[HSE06 on r2SCAN geometries] Si3Ge (P-4m2) with Al on 4.17% of the Si sites (1.5×10²¹ cm⁻³), ordered alloy, periodic array of neutral dopants, site beside 2 Si and 2 Ge, at the undoped r2SCAN lattice, site symmetry mm2, no spin-orbit coupling (remark: this method missed its lab check; another form is close in energy, and other methods may prefer it): optical effective mass along c (undoped host with as many holes in rigid bands) = 0.374 m_e, optical effective mass perpendicular to c (undoped host with as many holes in rigid bands) = 0.375 m_e
[HISS] InGaZnO4 (P2/m), S on O's site, with its cations ordered, on the O site with 1 Ga + 3 In neighbours at a mean 2.15 Å, net spin 1 μB at charge +1 and 0 μB at charge 0, in a metastable form at charge +1 (remark: one charge is never the lowest (negative U); this method missed its lab check): transition level above valence band (+1/0) = 0.89 eV, transition level below conduction band (+1/0) = 3.16 eV
[ωB97X-D3(BJ)] protonolysis reaction MoO2I2(g) + HCOOH(g) → MoO2(HCOO)I(g) + HI(g): Mo-O distance (new bond in the first product) = 2.14 Å, Mo-O Mayer bond order (new bond in the first product) = 0.97, Hirshfeld charge on the Mo in the first product = 0.88 e, H-I distance (new bond in the second product) = 1.61 Å, H-I Mayer bond order (new bond in the second product) = 0.99
[RPBE] carbon at the coincidence-lattice interface between the (111) face of Cu and the (0001) face of Ru, one solute atom per 0.72 nm², matched at 13:12 surface cells, rotated by 16.1°, Ru strained by -2.7% and -2.7% (remark: the same calculation in r2SCAN missed its lab check; an idealized interface, with no sites tried inside the Ru; the conductor would break within itself first): Rice-Wang change in the work of separation per solute atom (negative if embrittling) (solute on the Ru fracture surface) = -0.33 eV
[r2SCAN+rVV10] a regular Ge-Ge bond near the interface of nitrided GeO2 on Ge(001), 1.1 Å into the Ge from interface 2, total charge 0, reaction: among the atoms of Ge-Ge + H2O, a step that breaks Ge-Ge and O-H and forms Ge-H and Ge-H (remark: one path at one site in one model; not checked against measurements): energy of the initial state relative to the neutral site alone and H2O in the gas = -0.29 eV, energy of the final state relative to the neutral site alone and H2O in the gas = 0.63 eV
[ωB97X-D3(BJ)] gaseous SO2, name: sulfur dioxide: S-O distance (center to ligand) = 1.430 Å, O-S-O angle = 119 degrees
[r2SCAN + T-matrix and Boltzmann transport] alpha-aluminum oxide (R-3c, #167), Ge replacing Al (GeAl), charge +1, no free-carrier scattering, averaged over directions (remark: this method missed its lab check on dopants that give free carriers; the defect's scattering is probably a little low): threshold defect concentration (lowering the lattice thermal conductivity at 300 K by 10%) = 7e+19 cm⁻³
[HSE06 on r2SCAN geometries] amorphous gallium zinc oxide with an atomic Ga:Zn ratio of 5:1, O atom (neighbours Ga at 1.83 Å (which has 3 O), Zn at 1.93 Å (4 O), Ga at 1.95 Å (6 O); 2.91 Å from the defect) at an O vacancy holding one H (charge 0; as H on metal; the missing O was bonded to 3 Ga; nearest metals Ga at 1.9 Å, Ga at 1.9 Å, Ga at 2.0 Å, Ga at 3.6 Å and Zn at 3.7 Å) (remark: not checked against measurements; a learned potential made the glass; this form is never the stable one in HSE06): isotropic ¹⁷O hyperfine coupling = -106 MHz, principal ¹⁷O hyperfine value (smallest in size) = -80.0 MHz, principal ¹⁷O hyperfine value (middle in size) = -81.0 MHz, principal ¹⁷O hyperfine value (largest in size) = -156 MHz
[HSE06 ΔSCF on r2SCAN+rVV10 geometries] fluorinated anatase TiO2(101), with 5.2 terminal F and 5.2 bridging F per nm² (remark: its lab check passed, but had no case like this; its calibration, in a metal, may not carry over): core-level Ti 2p3/2 binding energy (interior line, about 8 Å deep, from the vacuum level, calibrated to one measured line) = 465.60 eV
[RPBE//rev-vdW-DF2] AlH(N(CH3)3)* on mixed Al/Ir-terminated IrAl(110) (remark: the same calculation in rev-vdW-DF2 missed its lab check; a bond is so stretched that an adsorbate may be little more than its pieces): formation energy (against Al(s), CH4(g), NH3(g) and H2(g)) = 1.33 eV
[one-shot HSE06 on r2SCAN+rVV10 orbitals and geometries] unsupported (110) thin film of polar orthorhombic HfO2 (space group Pmn21) with a thickness of 5 metal-atom layers, indexed on a 3.4 × 5.1 × 3.8 Å cell, with 4 H2O taken up on each face per 47 Å² cell (remark: not checked against measurements; sensitive to the arrangement of H; the k-mesh can miss a band edge): ionisation energy (mean of both faces) = 6.67 eV, electron affinity (mean of both faces) = 0.99 eV, calculated band gap (counting any surface states) = 5.7 eV
[DFT-r2SCAN] polar o-HfO2 with 3.12% of the cations replaced by Sr and 1.56% of the O sites left vacant as compensation, (001) film at -3% biaxial strain, one quasi-random Hf31SrO63 cell, uniform polarization reversal with oxygen crossing the cation planes, through Pbcm (remark: not checked against measurements): switching barrier = 132.1 meV per formula unit, energy of the reversed state relative to the start, with the dopants left in place = -0.1 meV per formula unit, spontaneous polarization (half the charge switched along c) = 64.8 μC/cm²
[HSE06 at r2SCAN's lattice] low quartz (silicon dioxide), Cu-Al pair (Cu_i–Al_Si), charge 0, C1 symmetry, local vibrational mode: the only one, mostly of atoms other than the defect's Al, in a phonon gap (remark: its lab check passed, but had no case like this): harmonic wavenumber = 1015 cm-1
[DFT-PBEsol] β-Si3N4(0001) with NH2 and NH coverages of 6.0 and 6.0 nm⁻², band of the bend of CH bonded to two C and Hf (mixed with the C-C stretch of CH bonded to two C and Hf; the 3rd highest in wavenumber of 5 such; 2 modes per cell) at the reacting site after the step N-H* + HfCp(NMe2)3 → N-Hf(C5H5)(NMe2)2* + HNMe2, 1.5 nm² cell (remark: not checked against measurements; the product may have lower forms; rough, from few k-points): infrared intensity (per cell, summed over both in-plane directions) = 43 km/mol
[DFT-r2SCAN] non-crystalline In–Ga–Zn oxide with [In]:[Ga]:[Zn] = 3:1:2, O atom (bonded to 2 In and 2 Zn; 3.35 Å from the defect) at interstitial H (charge +1; as a hydroxyl; nearest metals Zn at 2.3 Å, Ga at 2.4 Å, Zn at 2.7 Å, In at 2.8 Å and Ga at 2.9 Å) (remark: such values missed their lab check; a learned potential made the glass): quadrupole coupling C_Q of ¹⁷O = -2.61 MHz, field-gradient asymmetry η = 0.14
[HSE06-D3(BJ)//r2SCAN+rVV10] otherwise H-terminated 4H-SiC(0001) with bilayer steps, reaction SiCl2(g) + CH3* → CH2(SiHCl2)* (insertion in a surface bond) at a surface C atom at a step's edge, a neighbouring C bears H, 2.62 nm² cell (remark: not checked against measurements): adsorption energy before reaction (negative if bound) = -0.64 eV, reaction energy (from the separated reactants to the product) = -1.69 eV
[RPBE//rev-vdW-DF2] reaction Ir(Me-amd)* → Ir(CH3NC(CH3)NCH2)* + H* on Ir(111), Me-amd: N,N'-dimethylacetamidinate (remark: this method puts whole depositions too far uphill): reaction energy (each species adsorbed separately) = 0.26 eV
[r2SCAN+rVV10//rev-vdW-DF2] reaction MoCp(CO)2(NO)* + H* → Mo(CO)2(NO)* + CpH* on Mo(110) precovered with 11.4 H per nm², 1.75 nm² cell (remark: the same calculation in rev-vdW-DF2 missed its lab check on clean surfaces' barriers; only an estimate, as no saddle converged; the clean surface's cell may differ in width; the clean surface's value is doubtful): energy of the transition state less that on the clean surface, both relative to the gas = 2.83 eV
[DFT-HSE06] a Si dangling bond (backed by two Si and one O) near the interface of HfO2/SiO2 on Si(001), 0.5 Å into the Si from interface 4, the lower (001) face of Si against SiO2, total charge 0, reaction: Si• + H2O → Si-OH + H (remark: one path at one site in one model; the molecule starts bonded to another atom; the released atom ends up bonded, not free; not checked against measurements): energy of the initial state relative to the neutral dangling bond alone and H2O in the gas = -1.14 eV
[DFT-r2SCAN] zinc-blende SiGe (F-43m), Re on Si's site, an ordered alloy, net spin 2 μB at charge +1 and 1 μB at charge 0 (remark: one charge would lose its carrier to a band; such barriers missed their lab check, and real ones can be far lower): classical capture barrier from the configuration-coordinate curves (hole capture at charge 0) = 0.11 eV, Marcus capture barrier (hole capture at charge 0) = 0.11 eV
[r2SCAN+rVV10] adsorbed cobalt cluster of 2 atoms on single-layer WSe2, lowest heaped or upright form: shortest Co-Co distance within the cluster = 2.18 Å, shortest distance to a surface Se atom = 2.31 Å, net Bader charge on the cluster = 0.24 e, net Hirshfeld spin moment on the cluster = 4.0 μB, adhesion energy against the free cluster frozen in this shape (positive if bound) = 1.93 eV
[HSE06-D3(BJ)//r2SCAN+rVV10] clean Ge(001)-(2×1) surface, reaction C2H4(g) → C2H4* (addition to dangling bonds; one C atom bonds to each site) at the two atoms of one dimer (bare Ge and bare Ge), 2.56 nm² cell (remark: r2SCAN+rVV10 missed its lab check on barriers): activation barrier (from the adsorbed state) = 0.37 eV, transition-state energy (relative to the separated reactants) = -0.37 eV, reverse barrier = 1.06 eV
[optB88-vdW//rev-vdW-DF2] AlH2 adsorbed on the (110) facet of Al3Ti with Al as the terminating layer (remark: the same calculation in rev-vdW-DF2 missed its lab check): formation energy (against Al(s) and H2(g)) = -0.42 eV
[rev-vdW-DF2] Si(100)-(2×1) with coadsorbed NH2 and H (one pair per dimer, all NH2 along one edge of the dimer row), band of the scissor of NH2 bonded to Si (2 modes per cell) at the reacting site after the step N-H* + HfCl4 → N-HfCl3* + HCl, 1.2 nm² cell (remark: the product may have lower forms): harmonic wavenumber (intensity-weighted mean) = 1524 cm-1
[r2SCAN+rVV10] Al(111) clean surface, reaction MoCl4* → MoCl3* + Cl* (further dissociation; following MoCl5 → MoCl4* + Cl*; the grafted Mo is bonded to four Al of the surface), 1.10 nm² cell (remark: not checked against measurements): reaction energy (to the product, at the best site found) = 0.17 eV
[harmonic transition-state theory on RPBE//rev-vdW-DF2] SiI2OCH3* dissociation to CH3O* + SiI2* on NbSi2(10-12)-Si: log10 of the forward rate constant in s⁻¹ (200 °C) = 11.6, log10 of the forward rate constant in s⁻¹ (300 °C) = 11.8, log10 of the forward rate constant in s⁻¹ (400 °C) = 11.9
[optB88-vdW//rev-vdW-DF2] the reaction BI3* → BI2* + I* on Cu(111) (remark: not checked against measurements): reaction energy (each species adsorbed separately) = -0.43 eV
[optB86b-vdW] bilayer of WSSe (S-W-Se from the bottom) on MoSSe (Se-Mo-S from the bottom) midway between AbA BcB and AbA CaC stacking, sites lettered from the bottom, anions in capitals, strained to a common lattice (remark: not checked against measurements): electrostatic potential step (vacuum above minus below) = 12.9 mV
[ωB97M-V//r2SCAN+rVV10] hydroxylated m-ZrO2(-111) surface (4.5 bridging OH/nm²), tricarbonyl(trimethylenemethane)ruthenium adsorbed on a full inhibitor layer of acetylacetone (enol) (bound by Hacac + OH* → C5H7O2* + H2O; 3.0 per nm²), less one molecule per cell,, 1.33 nm² cell (remark: not checked against measurements; the reference layer relaxed to a lower form): molecular adsorption energy (negative if bound) = -0.68 eV
[r2SCAN-D4//ωB97X-D3(BJ)] reactant complex of the gas-phase reaction Zr(N(CH3)2)4 + Si(NH2)4 → Zr(NHSi(NH2)3)(N(CH3)2)3 + HN(CH3)2, singlet; second reactant: a molecular model of an amino group; surface modeled: silicon nitride (remark: not checked against measurements): enthalpy at 298 K relative to the separated reactants = -56.1 kJ/mol
[DFT-r2SCAN] Ru (P63/mmc), interstitial H, 96-site supercell (remark: not checked against measurements): site preference energy (by which it's more stable than H off-centre on a vacant Ru site, with any replaced atom going to the bulk) = 2.34 eV
[RPBE//rev-vdW-DF2] reaction iPr-dad* → 2 CH3CH(CH3)NCH* on Al/Ni-terminated NiAl(110), iPr-dad: 1,4-diisopropyl-1,4-diazabutadiene: activation barrier from the adsorbed reactant = 0.95 eV, energy of the transition state relative to the gas-phase reactant = 0.96 eV